First-principles data

| Formula | Space group | Case | expt. | Theory | Result |
|---|---|---|---|---|---|
| AgPd₄ | C2/m, No. 12 | Cu on the Pd site (next to 4 Ag and 8 Pd), 1 in 28 | - | r2SCAN+D3(BJ) | D(E) averaged from about 0.4 eV below to about 0.4 eV above E_F 1.305 states/eV per atom |
| ZrNbSe2Te2 | P2/m | - | - | HSE12 | D(E) averaged from about 0.4 eV below to about 0.4 eV above E_F 0.381 states/eV per atom |
| BiAg₃Se₄ | I4̄2m, No. 121 | Hg on the Ag site (site 1 of 2), 1 in 12 | - | HSE | D(E) averaged from about 0.4 eV below to about 0.4 eV above E_F 0.224 states/eV per atom |
| VCl₂I | Amm2, No. 38 | - | - | HSE06+D3(BJ) | D(E) averaged from about 0.4 eV below to about 0.4 eV above E_F 0.001 states/eV per atom; maximum atom-resolved spin moment 1.865 Bohr magnetons |
| ordered Hf₀.₅Ti₃.₅CN | Pmm2, No. 25 | F on the N site (next to 2 Hf and 4 Ti), 1 in 6 | - | HSE | D(E) averaged from about 0.4 eV below to about 0.4 eV above E_F 0.390 states/eV per atom |
| Au₈Ti | I4/mmm, No. 139 | neutral Au vacancy defect (next to 10 Au and 2 Ti), 27-atom cell | - | r²SCAN | D(E) averaged from about 0.4 eV below to about 0.4 eV above E_F 0.660 states/eV per atom |
| ordered SrNiSn₀.₅Si₁.₅ | Cm, No. 8 | - | - | GGA-PBEsol | D(E) averaged from about 0.4 eV below to about 0.4 eV above E_F 0.449 states/eV per atom; ΔH_mix relative to SrNiSi₂ (Cmcm) and SrNiSn₂ (Cmcm) 27.36 meV per atom |
| DyLiSe₂ | R3̄m, No. 166 | neutral Li vacancy defect, 28-atom cell | - | GGA-PBEsol | D(E) averaged from about 0.4 eV below to about 0.4 eV above E_F 1.262 states/eV per atom; electron spin polarization in an energy window around E_F -87.64 %; cell spin magnetic moment 35.73 Bohr magnetons; maximum atom-resolved spin moment 4.839 Bohr magnetons |
| Hf₃SSeTe₄ | P3m1, No. 156 | - | - | rev-vdW-DF2 | D(E) averaged from about 0.4 eV below to about 0.4 eV above E_F 0.228 states/eV per atom |
| Ca2TiIr3 | P63/mmc | - | - | HISS | D(E) averaged from about 0.4 eV below to about 0.4 eV above E_F 0.487 states/eV per atom |
| RhMg₄Ca | Pmma, No. 51 | - | - | HISS | D(E) averaged from about 0.4 eV below to about 0.4 eV above E_F 0.421 states/eV per atom |
| NiAs-type SnIr | P6₃/mmc, No. 194 | - | - | r2SCAN+SOC | D(E) averaged from about 0.4 eV below to about 0.4 eV above E_F 0.447 states/eV per atom |
| NiZr₅Sb₃ | P6₃/mcm, No. 193 | Co on the Ni site, 16.7% Co | - | r²SCAN | D(E) averaged from about 0.4 eV below to about 0.4 eV above E_F 0.642 states/eV per atom |
| SrAs3 | C2/m | - | - | GGA-PBEsol | D(E) averaged from about 0.4 eV below to about 0.4 eV above E_F 0.163 states/eV per atom |
| Pt₁₄CrMo | P4/mmm, No. 123 | neutral Cr-on-Pt antisite (site 1 of 5), 32-atom cell | - | GGA-PBEsol | D(E) averaged from about 0.4 eV below to about 0.4 eV above E_F 1.081 states/eV per atom; electron spin polarization in an energy window around E_F 22.40 %; cell spin magnetic moment 7.584 Bohr magnetons; maximum atom-resolved spin moment 2.737 Bohr magnetons |
| In₂GeSTe₂ | I4mm, No. 107 | - | - | HSE | D(E) averaged from about 0.4 eV below to about 0.4 eV above E_F 0.361 states/eV per atom |
| Ti4AlC3 | P63/mmc | Hf substituting for Ti (3-fold site), 4.17% Hf | - | r2SCAN+SOC | D(E) averaged from about 0.4 eV below to about 0.4 eV above E_F 0.265 states/eV per atom |
| Ba2RhPdGa | P4/nmm | Rb substituting for Ba (10-fold site), 12.5% Rb | - | optB88-vdW | D(E) averaged from about 0.4 eV below to about 0.4 eV above E_F 0.473 states/eV per atom |
| Fe₃O₄ | I4₁/amd, No. 141 | - | Fe3O4 (Fd-3m): ordered moment = 3.82 μB (single crystal, for Fe, 298 K, A (tetrahedral) site, 1.2% Ti, room temperature uncertain) | LAK | D(E) averaged from about 0.4 eV below to about 0.4 eV above E_F 0.468 states/eV per atom; electron spin polarization in an energy window around E_F -100 %; maximum atom-resolved spin moment 4.057 Bohr magnetons |
| Rh₇Y | Fm3̄m, No. 225 | Pd on the Rh site (next to 12 Rh), 1 in 28 | - | revTPSS | D(E) averaged from about 0.4 eV below to about 0.4 eV above E_F 1.005 states/eV per atom |
| Th3P4-type La₃Se₄ | - | - | - | GGA-PBEsol | D(E) averaged from about 0.4 eV below to about 0.4 eV above E_F 0.691 states/eV per atom |
| Rh₃LaMg₉ | P1̄, No. 2 | neutral Rh-on-Mg antisite (next to 8 Mg and 2 Rh), 26-atom cell | - | r2SCAN+SOC | D(E) averaged from about 0.4 eV below to about 0.4 eV above E_F 0.629 states/eV per atom |
| RuNb₃Ta | Cm, No. 8 | - | - | GGA-PBEsol | D(E) averaged from about 0.4 eV below to about 0.4 eV above E_F 0.669 states/eV per atom; ΔH_mix relative to Nb₄Ru (R3̄m) and Ta₄Ru (R3̄m) 12.69 meV per atom |
| MnCeSi | P4/nmm, No. 129 | neutral Mn vacancy defect, 24-atom cell | - | HSE | D(E) averaged from about 0.4 eV below to about 0.4 eV above E_F 0.747 states/eV per atom |
| Sn₂GaSb | I4̄2d, No. 122 | Pb on the Ga site, 1 in 8 | - | HSE | D(E) averaged from about 0.4 eV below to about 0.4 eV above E_F 0.178 states/eV per atom |
| ordered SrMg₀.₈Zn₀.₂ | P4/mmm, No. 123 | Ga on the Zn site, 1 in 4 | - | r2SCAN+SOC | D(E) averaged from about 0.4 eV below to about 0.4 eV above E_F 0.798 states/eV per atom |
| Nb₃S₄ | P6₃/m, No. 176 | Sb on the Nb site, 1 in 12 | - | HSE | D(E) averaged from about 0.4 eV below to about 0.4 eV above E_F 0.144 states/eV per atom |
| Sn₆CGe₅ | P1, No. 1 | - | - | LDA | D(E) averaged from about 0.4 eV below to about 0.4 eV above E_F 0.189 states/eV per atom |
| PbMgCs₂As₂ | P4̄m2, No. 115 | - | - | r²SCAN | D(E) averaged from about 0.4 eV below to about 0.4 eV above E_F 0.186 states/eV per atom |
| NbTi₃C₂N₂ | Pm, No. 6 | W on the Nb site (next to 4 C and 2 N), 1 in 4 | - | r2SCAN+SOC | D(E) averaged from about 0.4 eV below to about 0.4 eV above E_F 0.346 states/eV per atom |
| 4Hb-TaS₂ | P6₃/mmc, No. 194 | - | - | r²SCAN | D(E) averaged from about 0.4 eV below to about 0.4 eV above E_F 0.507 states/eV per atom |
| AgCdPd₁₂Pt₂ | I4/mmm, No. 139 | - | - | r²SCAN | D(E) averaged from about 0.4 eV below to about 0.4 eV above E_F 1.343 states/eV per atom |